DFT results

aluminum-doped Hf₀.₅Zr₀.₅O₂ in the polar Pca2_1 phase, Al on 6.25% of cation sites with compensating V_O on 1.56% of O sites, lattice-matched to the polar phase's (001) plane under +3% biaxial strain, own minimum-energy orientation, cation disorder from a single Hf₁₅Zr₁₅Al₂O₆₃ SQS | r2SCAN+rVV10 | effective coordination number of O: 3.1 | average bond distance of O to its bonded neighbors: 2.114 angstrom
Ru4 cluster on Ti(0001), putative global minimum, unreacted with the surface | PBEsol (remark: the same calculation in r2SCAN+rVV10 missed its lab check; the program warned about an electronic state; the slab's magnetism may be an artefact) | E_f/atom, referenced to the bulk metal: -0.13 eV | binding energy per atom relative to free atoms (positive = bound): 7.89 eV | reaction energy for dissociation into adsorbed fragments of 2 and 2 atoms: 0.03 eV
Ru (P63/mmc), interstitial O, most stable site, O next to 4 Ru | r2SCAN (remark: rough, from a coarse k-mesh) | relaxation volume ΔV_rel: 11.1 Å3
α-gallium nitride, K at the Ga position, charge state -2 | HSE06 | interatomic separation r(K-N) for the 3 N atoms closest to K: 2.36 angstrom | stretching force constant between potassium and each of its 3 nearest nitrogen atoms: 6.7 eV/Å² | interatomic distance r(K–N) to the 4th closest N atom: 2.40 angstrom | bond-stretching force constant k between K and its 4th closest N atom: 6.1 eV/Å²
a-TiO₂ (4.1 OH/nm²), reaction O-H* + Ru(tmm)(CO)3 → O-Ru(CO)3(tmm·H)* (Ru(tmm)(CO)3 = tricarbonyl(trimethylenemethane)ruthenium) at a full inhibitor layer of acetic acid (bound by AcOH + OH* → C2H3O2* + H2O; 4.1 per nm²), less one molecule per cell,, 1.46 nm² supercell | r2SCAN+rVV10 (remark: one patch of a glass that a learned potential made) | Bader partial charge on the reacting O atom in the transition-state structure: -1.17 e | Bader partial charge on the reacting H atom in the transition-state structure: 0.58 e | Bader partial charge on the reacting Ru atom in the transition-state structure: 0.95 e | Bader partial charge on the reacting C atom in the transition-state structure: -0.16 e
wurtzite BeO (P63mc), Ge on Be's site, neutral, 1e20 defects/cm³, averaged over directions | HSE06 (partly with r2SCAN force constants) + T-matrix and Boltzmann transport (remark: the same calculation in r2SCAN missed its lab check) | κ_lat at room temperature with the defects modeled as pure mass disorder: 198 W/m·K | lattice thermal conductivity κ_L at room temperature including only the force-constant perturbation of the defect: 142 W/m·K
Cl-terminated Si(001)-(2×1), band of the umbrella of GeH3 bonded to Ge (one mode per cell) at the reacting site after the step GeH4(g) + Cl* → GeH3* + HCl(g) (at a surface Ge atom next to Si), cell area 2.4 nm² | rev-vdW-DF2 (remark: not checked against measurements; the product may have lower forms) | infrared intensity per cell for polarization perpendicular to the surface: 64 km/mol
W (Im-3m), in uniaxial strain normal to (111), lateral lattice held | RPBE | true stress in tension at 1.2% strain: 5.54 GPa | true stress in tension at 3% strain: 12.7 GPa | true stress in tension at 6% strain: 22.3 GPa | true stress in tension at 9% strain: 29.8 GPa | true stress in tension at 12% strain: 35.1 GPa | true stress in tension at 15% strain: 39.0 GPa
amorphous Si₃N₄ with 4.3 NH₂ and 4.3 NH per 100 Å² of surface, reaction [C2H3O2]* + HfCp(OMe)3 → OMe* + [C2H3O2]Hf(C5H5)(OMe)2 (HfCp(OMe)3 = (cyclopentadienyl)trimethoxohafnium) at a full inhibitor layer of acetic acid (bound by AcOH + NH2* → C2H3O2* + NH3; 4.3 per nm²), 1.16 nm² supercell | r2SCAN+rVV10 (remark: not checked against measurements; its edge-sharing tetrahedra may be unusually reactive; one patch of a glass that a learned potential made; the by-product is still bonded; the slab has a lower form) | ΔE (separated reactants → intermediate with by-product still attached): 0.22 eV
gas-phase reaction Si2H6 → SiH2 + SiH4 | transition-state theory on ωB97M-V (remark: not checked against measurements; the saddle lies below the separated products) | log10 of the high-pressure-limit rate constant in s⁻¹ at 200 °C: -6.8 | log10 of the high-pressure-limit rate constant in s⁻¹ at 300 °C: -2.6 | log10 of the high-pressure-limit rate constant in s⁻¹ at 400 °C: 0.1
the gas-phase protolysis Rh(acac)(cod) + HCOOH → Rh(HCOO)(cod) + Hacac, Hacac: acetylacetone (enol), acac: acetylacetonate, cod: 1,5-cyclooctadiene | PBE0-D3(BJ)//ωB97X-D3(BJ) (remark: the same calculation in ωB97M-V missed its lab check on transition metals' reaction enthalpies) | enthalpy change of the reaction at 298 K: 38.0 kJ/mol
adlayer of iPr-dad on Si-terminated NiSi2(111), 1.54 nm² cell, iPr-dad: 1,4-diisopropyl-1,4-diazabutadiene | optB88-vdW//rev-vdW-DF2 (remark: not checked against measurements) | adsorption energy per adsorbate averaged over the adlayer, 0.7 per square nanometre, negative if bound: -2.84 eV | adsorption energy per adsorbate averaged over the adlayer, 1.3 per square nanometre, negative if bound: -2.95 eV | adsorption energy per adsorbate averaged over the adlayer, 2.0 per square nanometre, negative if bound: -2.24 eV
M-phase (P21/c) HfO₂ (1̄11) film with 5 layers of metal ions and vacuum on both sides, each face with 2 O exchanged for NH per 44 Å² | r2SCAN+rVV10 (remark: the same calculation in HSE06 missed its lab check; sensitive to the arrangement of H; the k-mesh can miss a band edge) | average bulk-referenced IP of the two surfaces: 6.09 eV
dissociation of adsorbed SiH₂Br into SiHBr* and H* on Si-terminated TaSi₂(101̄2) | harmonic transition-state theory on r2SCAN+rVV10//rev-vdW-DF2 (remark: the same calculation in rev-vdW-DF2 missed its lab check on barriers; the surface itself rearranges; further bonds break past the saddle) | log10 of the backward rate constant in site⁻¹ s⁻¹ at 300 °C and unit coverages: 9.6
a-InGaZnO₄ model prepared by cooling at 3 K/ps, O atom (bonded to 4 In; 3.82 Å from the defect) at interstitial H (charge +1; as a hydroxyl; nearest metals Ga at 2.3 Å, Ga at 2.6 Å, In at 2.8 Å, In at 3.1 Å and In at 3.1 Å) | HSE06 on r2SCAN geometries (remark: such values missed their lab check; a learned potential made the glass) | nuclear quadrupole coupling constant C_Q of ¹⁷O: 3.19 MHz
AlH₂(CH₃) on the mixed aluminum/iridium-terminated IrAl (110) surface | optB88-vdW//rev-vdW-DF2 (remark: the same calculation in rev-vdW-DF2 missed its lab check on binding energies; a bond is so stretched that an adsorbate may be little more than its pieces) | harmonic free energy of adsorption at 10 Pa and 200 °C: -2.33 eV | harmonic free energy of adsorption at 10 Pa and 300 °C: -2.08 eV | harmonic free energy of adsorption at 10 Pa and 400 °C: -1.83 eV
4H-silicon carbide, Mg at the C position, 4H, C(k) site, q = +4, off-center Mg (vacancy-interstitial-like), no phonon-carrier scattering, n_def = 1×10²⁰ cm⁻³, orientational average | PBEsol (partly with r2SCAN force constants) + T-matrix and Boltzmann transport (remark: the same calculation in r2SCAN missed its lab check on dopants that give free carriers; the defect's scattering is probably a little low; from a small supercell, whose images affect the defect strongly; rough, as an atom is too loosely held to be harmonic) | κ_ph at room temperature for a 20 nm phonon-boundary scattering length: 21.0 W/m·K | κ_ph at room temperature for a 100 nm phonon-boundary scattering length: 40.6 W/m·K | κ_ph at room temperature for a 1000 nm phonon-boundary scattering length: 70.5 W/m·K
gas-phase dissociation TeH(OMe)⁻ → Te(OMe) + H⁻ | ωB97M-V//ωB97X-D3(BJ) (remark: not checked against measurements) | energy change on dissociation at 0 K: 2.56 eV
clean Mo(110), reaction GaCl3 → GaCl2* + Cl* at a full inhibitor layer of aniline (bound by aniline → C6H6N* + ½ H2; 2.6 per nm²), at a gas pressure of 10 Pa, in a 1.54 nm² simulation cell | transition-state theory on rev-vdW-DF2//r2SCAN+rVV10 (remark: not checked against measurements; from a constrained structure, not a true saddle; the inhibitors move aside, over an unknown barrier; the product can fall back, so it assumes a further step that takes 1 s; with estimated vibrations) | log10 of the site-normalised net rate (s⁻¹) at 150 °C, parallel reactions not considered: -4.6 | log10 of the site-normalised net rate (s⁻¹) at 250 °C, parallel reactions not considered: -4.8 | log10 of the site-normalised net rate (s⁻¹) at 350 °C, parallel reactions not considered: -6.1
amorphous In-Ga-Zn oxide (In:Ga:Zn = 1:1:2), O atom (neighbours Ga at 1.84 Å (which has 4 O), Zn at 2.06 Å (5 O), Zn at 2.08 Å (5 O), Zn at 2.15 Å (4 O)), defect-free, quenched sample 3, 1 eV broadening, energy scale calibrated to ZnO's measured peak | LAK with a full core hole on r2SCAN geometries (remark: such values missed their lab check; a learned potential made the glass) | rising-edge energy at 0.25 Mb in the O K-edge absorption spectrum: 532.02 eV | normalized first moment of the O K-edge XAS spectrum over 528–548 eV: 538.28 eV | 1st peak energy in O K-XANES (of 2 peaks): 535.8 eV | energy position of oxygen K-edge XANES peak 2 of 2: 540.3 eV
the gas-phase dissociation Zr(tBu)Cl3⁺ → Zr(tBu)Cl2⁺ + Cl | ωB97M-V//ωB97X-D3(BJ) (remark: not checked against measurements) | energy change on dissociation at 0 K: 3.48 eV
reaction TiCpCl* → TiCl* + (Cp)* on Si-terminated C54-TiSi2(111) precovered with 8.8 Si per nm², surface cell area 1.36 nm² | harmonic transition-state theory on optB88-vdW//rev-vdW-DF2 (remark: the same calculation in rev-vdW-DF2 missed its lab check on clean surfaces' barriers; the saddle is mainly another motion than the bond's breaking) | lg(k_fwd/s⁻¹) at 200 °C: 0.6 | lg(k_fwd/s⁻¹) at 300 °C: 2.9 | lg(k_fwd/s⁻¹) at 400 °C: 4.4 | log10 of the backward rate constant in site⁻¹ s⁻¹ at 300 °C and unit coverages: 11.7
Cl-transfer step from adsorbed BH₂Cl to the Rh(111) surface, BH₂Cl* → BH₂* + Cl* | r2SCAN+rVV10//rev-vdW-DF2 (remark: the same calculation in rev-vdW-DF2 missed its lab check; the slab's lower magnetic state isn't used) | barrier height from the adsorbed reactant to the transition state: 0.45 eV | E_TS relative to the gas-phase reactant: -2.24 eV
antipolar orthorhombic (Pbca) ZrO2 with Sm on 6.25% of the cation sites and compensating vacancies on 1.56% of the O sites, stress-free, one quasi-random Zr30Sm2O63 cell | r2SCAN+rVV10 (remark: not checked against measurements) | pseudocubic lattice parameter, shortest axis: 5.055 angstrom | intermediate pseudocubic lattice parameter: 5.119 angstrom | pseudocubic long-axis length: 5.280 angstrom
reaction SnFCl(g) + e⁻ → SnF⁺(g) + Cl(g) + 2e⁻ | CCSD(T)//ωB97X-D3(BJ) (remark: not checked against measurements) | thermochemical onset at 0 K: 11.26 eV
NaAlSi (P4/nmm), r²SCAN geometry | HSE06 | areal ballistic conductance for transport normal to the (001) plane: 0.0162 ×10¹⁵ S/m² | areal ballistic conductance for transport normal to the (100) plane: 0.0847 ×10¹⁵ S/m² | areal ballistic conductance for transport normal to the (110) plane: 0.0956 ×10¹⁵ S/m² | areal ballistic conductance for transport normal to the (101) plane: 0.0758 ×10¹⁵ S/m² | areal ballistic conductance for transport normal to the (111) plane: 0.0892 ×10¹⁵ S/m²
bare (100) face of TiN, CF3COOH adsorbed, 1.16 nm² supercell | transition-state theory on optB88-vdW//r2SCAN+rVV10 (remark: not checked against measurements) | Arrhenius activation energy of molecular desorption at 250 °C: 1.45 eV | log10(k_des/s⁻¹) for molecular desorption at 150 °C: 1.0 | log10(k_des/s⁻¹) for molecular desorption at 250 °C: 4.3 | log10(k_des/s⁻¹) for molecular desorption at 350 °C: 6.6 | log10(k_des/s⁻¹) for molecular desorption at 450 °C: 8.1
nitrogen-doped, oxygen-deficient rutile TiO₂ (2 N_O and 1 O vacancy per 16-formula-unit supercell), most stable of the configurations tested, unstressed, monoclinic Cm, axes as in ideal rutile with a ≤ b | r2SCAN+rVV10 (remark: not checked against measurements; undoped rutile TiO2 comes out much too soft; includes local shifts around the defects) | mean polar displacement Δ_Ti along a: 0.029 angstrom | average polar displacement of Ti along b: 0.029 angstrom | c component of the average Ti polar displacement: 0.022 angstrom
LuRuB₂ (Pnma), r2SCAN cell and atomic positions, with c > a > b | r2SCAN+SOC + Boltzmann transport with a constant mean free path (remark: the same calculation in r2SCAN missed its lab check) | apparent carrier concentration from the magnitude of the mean Hall coefficient at 295 K: 1.60 ×10²² cm⁻³ | Hall-effect mobility at 295 K per nm of carrier mean free path: 1.62 cm² V⁻¹ s⁻¹
aqueous conversion of [Zn(C7H5O2)(H2O)5]⁺ (octahedral, singlet, ligand bound by 1 carboxyl O) to [Zn(C7H5O2)(H2O)4]⁺ (octahedral, singlet, ligand bound by 2 carboxyl O), balanced by liquid water; ligand, in any protonation state: benzoate | ωB97M-V/SMD//B3LYP-D4 with no outer waters (remark: not checked against measurements) | ΔG°(25 °C): -2.8 kJ/mol
OH-terminated α-cristobalite SiO₂(101) with 4.9 single Si-OH groups per nm², band of the O-H stretch of hydrogen-bonded OH bonded to In and Si (one mode per cell) at the reacting site after the step O-H* + InMe3 → O-InMe2* + CH4, cell area 1.6 nm² | PBEsol (remark: not checked against measurements; the product may have lower forms; rough, from few k-points) | integrated IR absorption intensity per cell, summed over both in-plane polarisations: 830 km/mol
interstitial O in amorphous In-Ga-Zn oxide (In:Ga:Zn = 2:1:3), at a site where it rests at charge 0 as a peroxide ion, with O bonded to In at 2.09 Å, In at 2.19 Å, and O bonded to In at 2.20 Å, Zn at 2.24 Å | HSE06 (relaxed in HSE06) (remark: a learned potential made the glass; not checked against measurements, and a related check on crystals missed; the RPA puts such levels lower in energy; one site in one model) | transition level ε(2−/0) measured down from the CBM: 0.96 eV